DFT results

beta-silicon nitride, defect pair of H in an interstitial position and a Si-on-N antisite, net charge +1, electron spin 1/2, host N site with 3 bonds to Si averaging 1.74 Å, symmetry close to Cs
functional: DD-PBE0 on HSE06 geometries
remark: this charge is never the stable one
total spin population on the H atoms: 0.00 electrons
total spin population on the N atoms: 0.39 electrons
total spin population on the Si atoms: 0.61 electrons

corundum (alumina), Au replacing Al, q = -2, Au relaxed off-site, no electron–phonon scattering, defect density 1e20 cm⁻³, isotropic average
functional: PBEsol (partly with r²SCAN force constants) + T-matrix and Boltzmann transport
remark: the same calculation in r2SCAN missed its lab check on dopants that give free carriers; the defect's scattering is probably a little low
lattice thermal conductivity κ_L at 200 K: 32.8 W/m·K
lattice thermal conductivity κ_L at 400 K: 17.9 W/m·K
lattice thermal conductivity κ_L at 600 K: 12.7 W/m·K

Ge4Se3S (P-1), B on S's site, an ordered alloy
functional: DD-RSH-CAM
ZPL energy for hole capture by the -2 charge state: 0.73 eV
d_FC (hole capture, initial charge state -2): 0.16 eV
mean phonon energy E_ph for capture of a hole by the -2 charge state: 27 meV
lower-bound estimate of the Huang–Rhys parameter S for hole trapping in charge state -2: 6.0
classical barrier for nonradiative hole capture in charge state -2: 0.51 eV
E_em (radiative h⁺ capture, initial charge -2): 0.57 eV

monoclinic IGZO (P2/m), N in an interstitial position, Ga and Zn ordered in rows, charge +2, spin 1/2, about Cs symmetry, nucleus: In with 6 O at 2.11 to 2.23 Å, 4.46 Å from the atom with the most spin, mean of 2 alike
functional: PBEsol on HSE06 geometries
remark: the sign means little, as η is near 1
NQCC of ¹¹⁵In: 174 MHz